DFT-PBEsol gives MnZn13 (space group C2/m) a mean Mn-site bond distance (CN = 12) of 2.549 Å. DFT-PBEsol gives Fe<sub>2</sub>Co<sub>3</sub>Mn<sub>4</sub> (space group C2/m) (remark: doubtful) a mean Mn-site bond distance (CN = 12) of 2.429 Å.